DFT results

Formula; Space group; Case; Functional; Remark; Result
MgLaPdAg; R3m; (11-20) surface, 9.3 Å film; HSE06; -; D(E) averaged from about 0.2 eV below to about 0.2 eV above E_F 0.427 states/eV per atom
monoclinic C2NY6; C2/m, No. 12; (010) facet, 3.5 Å thin film; r2SCAN+SOC; doubtful: it includes the strain energy of another functional's geometry; γ_surf 1.2 J/m2
Rb2PbSn2Se4; C2/m; -; PET-OMat-S (machine-learned potential); -; formation energy -0.7 eV atom⁻¹
orthorhombic HfMoO10V2; Pmn21, No. 31; Sn on the vanadium site (Sn_V) (site 2 of 2), 1 of 4 replaced; HSE06; doubtful; theoretical largest energy gap near the Fermi level 1.979 eV
CaPb2SnS4; P2/m; -; mBEEF; doubtful; hole effective mass (harmonic mean over directions) 0.103 m₀
trigonal Hf2Se4TaTe2; P3m1, No. 156; As on the Te site (AsTe) (next to 3 Hf), 1 of 8 replaced; r2SCAN+D3(BJ); -; D(E) averaged from about 0.4 eV below to about 0.4 eV above E_F 0.319 states/eV per atom
orthorhombic Al5NP4; Imm2, No. 44; -; r²SCAN; -; formation energy -0.8 eV atom⁻¹
triclinic Bi4O11Ta2; P-1, No. 2; P on the O site (PO) (site 4 of 11), 1 of 22 replaced; MACE-MPA-0+D3(BJ) (machine-learned potential); -; ΔE_sub 5.2 eV
hexagonal Br3NiRb; P63/mmc, No. 194; -; HSE06; not the ground state; theoretical band gap 3.3 eV
Y2Pd4CuGa3; C222; Li substituting for Pd (site 2 of 3), 1 in 12; MACE-MPA-0 (machine-learned potential); -; ΔE_sub 0.9 eV
triclinic CuO6V2; P-1, No. 2; (110) facet, 12.8 Å thin film; HSE06; -; theoretical band gap 3.1 eV
monoclinic BeMgSe2; Cm, No. 8; (010) facet, 9.6 Å thin film; HSE06; -; theoretical band gap 3.6 eV
monoclinic CLa6O5; C2/m, No. 12; neutral O vacancy (VO) (site 3 of 3), 36-atom supercell, referenced to the pure elements; r²SCAN; -; defect formation energy 6.8 eV
trigonal F2O6P2Te; P-3, No. 147; -; HSE06+D3; -; theoretical band gap 5.1 eV
trigonal Mo4Nb5; P-3m1, No. 164; (0001) facet, 8.3 Å thin film; r²SCAN; -; D(E) averaged from about 0.2 eV below to about 0.2 eV above E_F 0.797 states/eV per atom
Sc4SbS2; P21/m; -; HSE12s; -; D(E) averaged from about 0.4 eV below to about 0.4 eV above E_F 0.424 states/eV per atom
tetragonal N4Nb2TaTi; P4mm, No. 99; (110) facet, 8.6 Å thin film; GGA-PBEsol; -; γ_surf 1.4 J/m2
La2ZnCrO6; R-3; (11-20) surface, 5.5 Å film; r2SCAN+rVV10; doubtful: it includes the strain energy of another functional's geometry; γ_surf 1.1 J/m2
tetragonal CrV8; I4/mmm, No. 139; (101) facet, 5.6 Å thin film; HISS; -; D(E) averaged from about 0.2 eV below to about 0.2 eV above E_F 0.616 states/eV per atom
monoclinic GaInK2S4; Pc, No. 7; -; MACE-MPA-0 (machine-learned potential); -; volume per atom 28 Å3/atom
trigonal Br6CaCsIn; P312, No. 149; (11-20) facet, 7.2 Å thin film; HSE06; -; theoretical lowest direct bandgap 3.701 eV
monoclinic HfMnO4; P2/c, No. 13; (010) facet, 10.3 Å thin film; PBEsol+DMFT; not the ground state; "largest persistent d-electron local moment in the paramagnet 2.927 μB; largest unscreened (instantaneous) d-shell local moment 3.122 μB"
beta-ZrSi; Cmcm; Pt substituting for Si, 1 in 12; r²SCAN; -; ΔE_sub -0.2 eV
monoclinic SSb4Te5; Pm, No. 6; -; rVV10; -; theoretical energy gap between occupied and unoccupied states 0.169 eV
orthorhombic CaCuO2; Cmmm, No. 65; (110) facet, 8.1 Å thin film; r²SCAN; -; work function 5.9 eV
tetragonal Co2RuTa; I4/mmm, No. 139; (100) facet, 9.2 Å thin film; GGA-PBEsol; -; work function 4.6 eV
trigonal Ga2O6SnZn; P-3m1, No. 164; neutral Sn on the Zn site (SnZn), 40-atom supercell, referenced to the pure elements; PBEsol+D3(BJ); doubtful: it includes the strain energy of another functional's geometry; defect formation energy -0.3 eV
tetragonal AlPd5Zn2; I4/mmm, No. 139; (100) facet, 8.0 Å thin film; GGA-PBEsol; -; D(E) averaged from about 0.2 eV below to about 0.2 eV above E_F 0.331 states/eV per atom
monoclinic H2S3SeV2; Pm, No. 6; -; vdW-DF2; -; formation energy -0.6 eV atom⁻¹
trigonal Ge2Te3; P-31m, No. 162; 2D sheet, 1 ML; r2SCAN+rVV10; -; "⟨d_NN⟩ 2.611 Å; z_max − z_min of the atomic positions 3.776 Å; cell parameter a 6.917 Å"
trigonal Al2Mg2Se3Te2; P-3m1, No. 164; 2D sheet, 2-layer slab; r2SCAN+D3(BJ); -; electron effective mass m* 0.27 m₀
orthorhombic IrNb; Pmma, No. 51; (001) facet, 14.5 Å thin film; r²SCAN; -; work function 4.4 eV